DFT results

compound  case  functional  remark  result
amorphous InGaZnO4 with 6.9 OH per nm²  O atom (in C4H11O3Si; bonded to H and Si; accepting an H bond from O, donating an H bond to O) of the adsorbed product of the step O-Si(OEt)3* + H2O → O-Si(OH)(OEt)2* + EtOH (earlier: Si(OEt)4 binds at O-H and loses OEt as EtOH), coverage 0.86 per nm²  PBEsol ΔSCF on r2SCAN+rVV10 geometries  not checked against measurements; one small patch, and a learned potential made the glass; the surface is metastable, as it has a lower form; the product may have lower forms  core-level O 1s binding-energy shift (relative to O bonded to 2 H in gaseous H2O) -3.54 eV
amorphous In-Zn mixed oxide with a molar In-to-Zn ratio of 2:1  O atom (neighbours Zn at 1.95 Å (which has 4 O), In at 2.10 Å (5 O), In at 2.16 Å (6 O), In at 2.28 Å (6 O)), quenched sample no. 3, free of defects  r2SCAN ΔSCF  not checked against measurements; a learned potential made the glass  core-level O 1s binding-energy shift (relative to its element's mean in the defect-free film) 0.33 eV
baddeleyite (ZrO2)  defect pair of Ta on the Zr site and a Zr monovacancy, charge -3, atom: O with 1 Ta at 1.89 Å and 1 Zr at 2.00 Å, 1.9 Å from the defect  r2SCAN ΔSCF  such values missed their lab check  core-level O 1s binding-energy shift (relative to the same site in the perfect crystal) -0.72 eV; core-level O 1s binding-energy shift (relative to the mean over O's sites in the perfect crystal) -0.94 eV; initial-state part of the O 1s shift (relative to the same site in the perfect crystal) -0.58 eV; final-state (screening) part of the O 1s shift (relative to the same site in the perfect crystal) -0.14 eV
amorphous Ga-Zn mixed oxide with a molar Ga-to-Zn ratio of 1:5  O atom (neighbours Zn at 1.95 Å (which has 4 O), Zn at 1.97 Å (4 O), Zn at 1.99 Å (4 O), Zn at 2.01 Å (4 O); 2.16 Å from the defect) at an O vacancy (charge +2; the missing O was bonded to 4 Zn; nearest metals Zn at 2.1 Å, Zn at 2.4 Å, Zn at 2.5 Å, Zn at 2.5 Å and Zn at 3.0 Å)  LAK ΔSCF on r2SCAN geometries  not checked against measurements; a learned potential made the glass; without the cell's charged background, about 0.2 eV higher per unit of positive charge  core-level O 1s binding-energy shift (relative to its element's mean in the defect-free film) 0.32 eV